{"formula": "Co4In3Sn", "sg": "R-3m", "xc": "r2SCAN", "shear modulus G [GPa]": 65, "E-modulus [GPa]": 169}
{"formula": "La2Pd3Sn5", "sg": "Ibam", "case": "(101) surface", "xc": "r2SCAN", "remark": "on (101), with the saddle 0.42 eV below the gas", "H2S dissociation barrier starting from the gas-phase molecule at the r2SCAN level [eV]": 0.00}
{"formula": "Na12Co4GeO4(CO3)4(PO4)3", "sg": "P1", "xc": "r²SCAN+U", "remark": "the magnetic order is undecided", "largest site-resolved magnetic moment [μB]": 2.89, "net magnetization [T]": 0.02, "magnetic energy difference ΔE = E_other − E_FM (lowest-energy other order) [meV per magnetic atom]": -4}
{"formula": "Ce2ZrN3", "sg": "Immm", "xc": "r2SCAN", "remark": "the magnetic order is undecided", "largest site-resolved magnetic moment [μB]": 0.40, "net magnetization [T]": 0.14, "magnitude of the spin polarization at the Fermi level [%]": 33, "magnetic energy difference ΔE = E_other − E_FM (lowest-energy other order) [meV per magnetic atom]": 1}
{"formula": "La2Sn2O7", "sg": "P21/c", "xc": "r²SCAN+rVV10", "Wulff shape elongation": 1.07, "flatness of the Wulff polyhedron": 1.1, "⟨γ⟩_Wulff [J m-2]": 1.021, "formation energy at a particle size of 5 nm [eV per atom]": -2.560, "Wulff crystal sphericity": 0.94}
{"formula": "LuBiO4", "sg": "P4/nbm", "case": "Zn interstitial defect", "xc": "a hydrogen-like model (on r²SCAN's band mass)", "remark": "a hydrogen-like estimate", "donor transition level below the conduction band minimum [eV]": 0.00, "depth of the defect's deepest level from the nearer band edge [eV]": 0.01}
{"formula": "Pt5AuS8", "sg": "F-43m", "xc": "r2SCAN", "net magnetic moment μ [μB per atom]": 0.00}
{"formula": "TbPd5Ge", "sg": "P4/mmm", "xc": "PBEsol", "volume per atom [Å³ per atom]": 16.4}
{"formula": "Sr2BiV3O11", "sg": "P-1", "xc": "r2SCAN", "net magnetic moment μ [μB per atom]": 0.00}
{"formula": "Sr2CuAl7", "sg": "P-4m2", "xc": "r²SCAN+rVV10", "Wulff shape elongation": 1.05, "flatness of the Wulff polyhedron": 1, "area fraction of the dominant facet family in the Wulff shape [%]": 22, "⟨γ⟩_Wulff [J m-2]": 1.10, "formation energy at a particle size of 5 nm [eV per atom]": -0.068, "Wulff crystal sphericity": 0.96}
{"formula": "CdBeS2", "sg": "I-42d", "xc": "r2SCAN", "net magnetic moment μ [μB per atom]": 0.00}
{"formula": "ZnInON", "sg": "Pca21", "xc": "HSE06", "theoretical lowest direct bandgap [eV]": 1.34, "theoretical electronic band gap E_g with SOC included [eV]": 1.33}
{"formula": "Ba3P4", "sg": "Fdd2", "xc": "r²SCAN+rVV10", "E_form [eV per atom]": -1.19}
{"formula": "Zr5BN4", "sg": "R-3m", "xc": "r2SCAN", "E_form [eV per atom]": -1.67}
{"formula": "Zr5CuBi3(0001) surface", "sg": "P63/mcm", "xc": "PBEsol", "workfunction [eV]": 3.45}
{"formula": "beta-MgMoO4(110) surface", "sg": "C2/m", "xc": "r2SCAN", "E_ads(H) on an anion [eV]": 0.69}